gaseous SiH(NSi2H6), name: (disilylamido)hydridosilicon by G0W0@ωB97X-D3(BJ)//ωB97X-D3(BJ) => binding energy of occupied level 7, counted from the highest, with levels of like energy grouped 13.7 eV, binding energy of occupied level 8, counted from the highest, with levels of like energy grouped 14.1 eV, binding energy of occupied level 9, counted from the highest, with levels of like energy grouped 16.3 eV, binding energy of occupied level 10, counted from the highest, with levels of like energy grouped 18.1 eV, binding energy of occupied level 11, counted from the highest, with levels of like energy grouped 18.7 eV
gaseous ZnEt(NHtBu), name: (tert-butylamido)(ethyl)zinc by G0W0@ωB97X-D3(BJ)//ωB97X-D3(BJ) (remark: not checked against measurements) => binding energy of occupied level 2, counted from the highest, with levels of like energy grouped 9.6 eV, binding energy of occupied level 3, counted from the highest, with levels of like energy grouped 11.2 eV, binding energy of occupied level 4, counted from the highest, with levels of like energy grouped 11.9 eV, binding energy of occupied level 5, counted from the highest, with levels of like energy grouped 12.0 eV, binding energy of occupied level 6, counted from the highest, with levels of like energy grouped 12.3 eV, binding energy of occupied level 7, counted from the highest, with levels of like energy grouped 12.6 eV
fluorinated monoclinic HfO2(001), with 7.6 bridging F per nm², then modified (added HF: 0.9 per nm²), recoil ejection of HfF from the surface, kick along the outward normal to the group HfF as a whole, which has 4 Hf-O and 2 Hf-F bonds to the surface and whose Hf lies 1.74 Å below the highest atom, 1.06 nm² cell at 0 K, one trajectory after a recoil of 14.12 eV, the departing fragment being the kicked atoms with any ligands that hung on them, less any that have broken away by r2SCAN molecular dynamics (remark: may be off, as the trajectory didn't conserve energy well) => maximum backward pull on the departing fragment 5.17 eV/Å, height gained by the departing fragment at the maximum pull-back force 1.75 angstrom
the aqueous oxidation of the Si-Si bond of Si(OH)2-Si on an edge of a ten-atom cage cut from silicon and capped with H, as on a (100) face (a cluster model of silicon) by H2O2 with NH3, 3 further explicit waters, etchant at 1 mol/L, its parts already together, multistep oxidation by PBE0-D3(BJ)/SMD//B3LYP-D4 (remark: this method missed its lab check; the change with temperature is unreliable) => lg(k/s⁻¹) per bond from Eyring theory at 80 °C and c(preassociated etchant) = 1 mol/L 4.3
amorphous Ga-Zn oxide (Ga:Zn = 5:1), O atom (of a hydroxyl; neighbours Ga at 1.91 Å (which has 4 O), Ga at 1.94 Å (5 O); H at 0.970 Å; 0.97 Å from the defect) at interstitial H (charge +1; as a hydroxyl; nearest metals Ga at 2.4 Å, Ga at 2.5 Å, Ga at 2.9 Å, Ga at 3.0 Å and Ga at 3.0 Å) by r2SCAN with half a core hole (remark: such values missed their lab check; a learned potential made the glass) => O K-edge XAS onset shift vs. the same atom in the defect-free structure 1.74 eV, O K-edge XANES centroid shift (same atom, with defect minus without) 1.50 eV
a-SiO$_2$ with 1.4 free OH/nm², reaction Si(acac)2* + Hacac(g) → Si(acac)3* + H* (on O) at a top Si atom (originally bonded to 4 O), 1.45 nm² cell by ωB97M-V//r2SCAN+rVV10 (remark: not checked against measurements; a state may be metastable; another Si also takes a fifth neighbour, which the equation doesn't show; crowded by its periodic images; one patch of a glass that a learned potential made; the site is in a strained three-membered ring; the surface is metastable, as it has a lower form) => reaction energy ΔE for taking up the ligand -0.57 eV
Zn2SnO4 (P4122) with Hf on 12.5% of the Zn sites (3.1×10²¹ cm⁻³), periodic array of neutral dopants, site beside 6 O, at the undoped r2SCAN lattice, site symmetry 1, no spin-orbit coupling by LAK on r2SCAN geometries (remark: not checked against measurements; another form is close in energy, and other methods may prefer it) => valence band edge shift due to doping (lowest split component) -0.216 eV, spectral weight in the lowest-energy level arising from valence band edge splitting 11 %, doping-induced shift of the second-lowest sublevel of the split valence band edge -0.141 eV, spectral weight (SW) of the second lowest of the levels split from the top of the valence band 9 %, doping-induced energy shift of the 3rd-lowest sublevel of the split valence band edge -0.003 eV, percentage spectral weight of the third-lowest split VBM level 43 %
β-Si$_3$N$_4$(0001) with NH$_2$ and NH coverages of 6.0 and 6.0 nm⁻², band of the bend of NH bonded to two Si (the 2nd highest in wavenumber of 4 such; one mode per cell) at the reacting site after the step N-H* + SiCl4 → N-SiCl3* + HCl, 1.5 nm² cell by r2SCAN+rVV10 (remark: not checked against measurements; the product may have lower forms) => per-cell infrared absorption intensity for light polarized normal to the surface 0.1 km/mol